Calculated properties

* Si dangling bond back-bonded to three Si atoms near the interface of a Si(001)/SiO2/HfO2 stack, 0.6 Å into the Si from interface 4, the lower (001) face of Si against SiO2, total charge 0, reaction: Si• + H2 → Si-H + H: r2SCAN meta-GGA (remark: one path at one site in one model; the released atom ends up bonded, not free; an end point may not be fully relaxed; more than one step, with one saddle converged; the same calculation in HSE06 missed its lab check) energy of the transition state relative to the neutral dangling bond alone and H2 in the gas 1.28 eV
* amorphous HfO2 with 6.7 OH per 100 Å² of surface, reaction O-H* + HfI4 → O-HfI3* + HI at a full inhibitor layer of acetylacetone (enol) (bound by Hacac + OH* → C5H7O2* + H2O; 3.3 per nm²), less one molecule per cell,, 1.19 nm² periodic slab, gas held at 10 Pa: transition-state theory on optB88-vdW//r2SCAN+rVV10 (remark: not checked against measurements; an unconfirmed saddle; one patch of a glass that a learned potential made; the separated products may be too high; with estimated vibrations) log10 of the net rate per site in s⁻¹, ignoring competing reactions (150 °C) -0.4, log10 of the net rate per site in s⁻¹, ignoring competing reactions (250 °C) 0.3, log10 of the net rate per site in s⁻¹, ignoring competing reactions (350 °C) 0.0
* pyridine adsorbed on bare bixbyite Y2O3(111), non-dissociative adsorption, θ = 0.52 nm⁻²: rev-vdW-DF2//r2SCAN+rVV10 adsorption energy (negative if bound) -1.23 eV
* Ir(111) with 5.9 Cl per nm² on its terrace, etch step *IrCl3 + *Cl → IrCl4(g) (the Ir is an adatom, and takes Cl from the terrace), 1.02 nm² cell: r2SCAN+rVV10 (remark: not checked against measurements; the open-shell product is less sure) reaction energy (to the separated products) 4.52 eV, desorption energy of the gaseous product 4.08 eV, desorption energy of the gaseous product (from its lowest adsorbed form found) 4.60 eV
* gaseous Ru(N2)⁻, doublet, anion of: (dinitrogen)ruthenium: ωB97X-D3(BJ) Hirshfeld charge on the Ru atom -0.61 e, Hirshfeld charge on the dinitrogen ligand -0.39 e, Hirshfeld spin population on the Ru atom 1.08, Hirshfeld spin population on the dinitrogen ligand -0.08
* I2 stacking fault on (0 0 0 1) with displacement vector 1/3[1 0 -1 0] in hcp Ru: LAK + Landauer transport (remark: the same calculation in r2SCAN missed its lab check) specific resistance 0.235 fΩ m², mean electron reflection probability 28.4 %, Landauer conductance per area 1.206 ×10¹⁵ S/m²
* amorphous SiO2 with 4.1×10¹⁴ OH/cm², reaction O-H* + O-Hf(NEt2)3* → (O)2Hf(NEt2)2* + HNEt2 (later ligand exchange; following O-H* + Hf(NEt2)4 → O-Hf(NEt2)3* + HNEt2; the grafted Hf is bonded to one O of the surface), 1.45 nm² surface cell: ωB97M-V//r2SCAN+rVV10 (remark: r2SCAN+rVV10 missed its lab check on barriers; may be largely strain; one patch of a glass that a learned potential made) activation barrier 0.16 eV, reverse barrier (from the adsorbed products) 0.92 eV, overall barrier (largest rise from any state to a later one, desorption included) 0.69 eV
* AlClI3* dissociation to AlClI2* + I* on the RhAl(110) surface exposing both Al and Rh: rev-vdW-DF2 (remark: this method missed its lab check; the saddle is mainly another motion than the bond's breaking; further bonds break past the saddle) activation barrier from the adsorbed reactant 0.10 eV
* am-InGaZnO4, O atom (neighbours Zn at 1.94 Å (which has 4 O), In at 2.07 Å (6 O), In at 2.18 Å (6 O), In at 2.34 Å (6 O); 3.59 Å from the defect) at an O vacancy (charge +2; the missing O was bonded to 2 Ga and 1 Zn; nearest metals Zn at 1.9 Å, Ga at 2.1 Å, Ga at 2.7 Å, In at 3.6 Å and Ga at 3.8 Å): LAK ΔSCF on r2SCAN geometries (remark: not checked against measurements; a learned potential made the glass; includes a lasting rearrangement of the glass; without the cell's charged background, about 0.2 eV higher per unit of positive charge) core-level O 1s binding-energy shift (relative to its element's mean in the defect-free film) -0.64 eV
* the third intermediate in the aqueous cleavage of the Si-Si bond of SiH2-SiH2 in the ring SiH2(SiH2)3 (a cluster model of amorphous silicon) by F⁻, 3 further explicit waters, etchant at 1 mol/L, associative path; at this point: with the bond broken and a new group on the center: B3LYP-D4/C-PCM Si-Si distance (bond to the leaving group) 5.301 Å
* gas-phase dissociation SiH(NEt2)2⁻ → SiH(NEt2) + NEt2⁻: ωB97M-V//ωB97X-D3(BJ) (remark: not checked against measurements) dissociation energy at 0 K 2.57 eV
* aqueous cleavage of the Sc-N bond of Sc(OH)2(H2O)-NHSc(OH)2(H2O) (a cluster model of ScN) by H2O2 (keeping its O-O bond), 3 additional explicit water molecules, 1 M etchant, pathway in which the metal first binds the incoming group: ωB97M-V/SMD//B3LYP-D4 (remark: this method missed its lab check; the metal has fewer neighbors than in many solids, so may react far more easily than its film; the metal may hold too few waters; ωB97M-V's barriers on metals are below measured ones; forms with a further bridge, which can be much lower, were left out) gas-phase electronic part of the Gibbs energy barrier at 25 °C 60.3 kJ/mol, continuum solvation part of the Gibbs energy barrier at 25 °C -9.7 kJ/mol, zero-point part of the Gibbs energy barrier at 25 °C 2.4 kJ/mol, thermal enthalpy part of the Gibbs energy barrier at 25 °C -4.3 kJ/mol, entropic (-TΔS) part of the Gibbs energy barrier at 25 °C 9.8 kJ/mol
* amorphous InGaZnO_x (In/Ga/Zn molar ratio 10/1/1), O atom (bonded to 3 In; 2.86 Å from the defect) at an O vacancy holding one H (charge +1; as H on metal; the missing O was bonded to 3 In; nearest metals In at 2.1 Å, In at 2.2 Å, In at 2.3 Å, In at 3.5 Å and In at 3.8 Å): r2SCAN meta-GGA (remark: not checked against measurements; a learned potential made the glass; without the cell's charged background, about 0.2 eV higher per unit of positive charge; with the core hole its sign may differ) initial-state O 1s binding-energy shift (relative to its element's mean in the defect-free film) -0.46 eV, initial-state O 1s binding-energy shift (relative to the same atom without the defect) 0.39 eV
* threefold-coordinated Ga with a dangling bond, bonded to two As and one O, near the interface of Al2O3 on the Ga-terminated GaAs(001) surface, 0.5 Å into the GaAs from interface 2, the lower cation-terminated (001) face of GaAs against Al2O3, total charge 0, reaction: Ga• + H2O → Ga-OH + H: HSE06 hybrid DFT (remark: one path at one site in one model; the released atom ends up bonded, not free; the products have a lower arrangement; not checked against measurements) reverse barrier 0.55 eV
* Si vacancy near the heterointerface of Si0.5Ge0.5 coherently grown on Si(001), 7.7 Å into the Si0.5Ge0.5 from interface 1, at a site bonded to 2 Ge + 2 Si, Fermi level at the VBM of Si0.5Ge0.5, against Si: HSE06 hybrid DFT (remark: one site in one model; not checked against measurements) formation energy (charge 0) 3.03 eV, formation energy (charge -1) 3.43 eV, formation energy (charge -2) 4.08 eV
* Si-O bond breaking by F⁻(aq) in SiO2 modeled as a Si(OH)F2-OSiH3 cluster, no further explicit waters, etchant at 1 mol/L, associative path: r2SCAN-D4/SMD//B3LYP-D4 (remark: this method missed its lab check; the change with temperature is unreliable; with so few waters the separated reactants lie too high, so the etchant seems too reactive) log10 of the Eyring rate per bond in s⁻¹ (80 °C, 1 mol/L of etchant) 0.2
* the reaction CH3NCH* → CH3NC* + H* on Mo/N-terminated β-Mo2N(001): rev-vdW-DF2 (remark: not checked against measurements) reaction energy (each species adsorbed separately) 0.00 eV
* gas-phase reaction CH3NHCCH → CHCNH + CH3: ωB97M(2)//PBE0-D3(BJ) reaction enthalpy at 298 K 289.9 kJ/mol
* amorphous In-Zn mixed oxide with a molar In-to-Zn ratio of 1:3, O atom (of a hydroxyl; neighbours Zn at 1.98 Å (which has 4 O), Zn at 2.09 Å (4 O), Zn at 2.13 Å (5 O); H at 1.026 Å; 1.03 Å from the defect) at interstitial H (charge +1; as a hydroxyl; nearest metals Zn at 2.3 Å, Zn at 2.3 Å, Zn at 2.5 Å, Zn at 2.5 Å and In at 2.6 Å): LAK on r2SCAN geometries (remark: such values missed their lab check; a learned potential made the glass) quadrupole coupling C_Q of ¹⁷O -3.51 MHz, field-gradient asymmetry η 0.51
* V_O defect in amorphous In-Ga-Zn oxide, In/Ga/Zn = 1/3/6, 154-atom model no. 7: DD-PBE0 + transition-state theory with r2SCAN prefactors (remark: a learned potential made the glass; not checked against measurements) activation energy of the defect's diffusivity (charge +2, 100 to 400 °C) 1.89 eV, log10 of the diffusivity's Arrhenius prefactor in cm²/s (charge +2, 100 to 400 °C) -2.3
* H-covered GaN(0001), strained by −1.5% in its plane, reaction H* + H* → H2(g) (recombinative desorption) at two neighbouring top atoms (Ga-H and Ga-H), H on 3 of every 4 surface atoms, 1.02 nm² slab cell: transition-state theory on RPBE//r2SCAN+rVV10 (remark: r2SCAN+rVV10 missed its lab check on barriers) log10 of the rate constant of crossing the barrier in s⁻¹ (700 °C) 2.1, log10 of the rate constant of crossing the barrier in s⁻¹ (900 °C) 4.3, log10 of the rate constant of crossing the barrier in s⁻¹ (1100 °C) 5.8
* Hf_i (intralayer) in free-standing monolayer 1T-HfS2: HSE06 hybrid DFT (remark: such values missed their lab check) transition level above valence band (+2/+1) 1.38 eV, transition level below conduction band (+2/+1) 0.81 eV, transition level relative to the vacuum level (+2/+1) -5.68 eV
* Si4O5N2-covered Si(001), N atom (bonded to 3 Si at 1.70 to 1.72 Å; 4.7 Å from the defect's centre; 3.7 Å into the amorphous Si4O5N2 from the interface) at interstitial H (charge -1; 4.2 Å into the amorphous Si4O5N2 from the interface) in a stack: r2SCAN ΔSCF on HSE06 geometries (remark: atoms' shifts narrowly missed their lab check; one small model of the interface) core-level N 1s binding-energy shift (relative to the mean line inside the amorphous Si4O5N2 without the defect) -0.32 eV
* Cu(100) (clean surface), ordered monolayer of the carboxylic acid C7H6O2 (R-COOH → RCOO* + ½ H2, R = phenyl): optB88-vdW on rev-vdW-DF2 geometries (remark: not checked against measurements; a small difference, which magnifies errors) reaction energy per added molecule (on going from 3.94 to 4.51 per nm², negative if favourable) -1.5 eV, reaction energy per added molecule (on going from 4.51 to 5.26 per nm², negative if favourable) -1.5 eV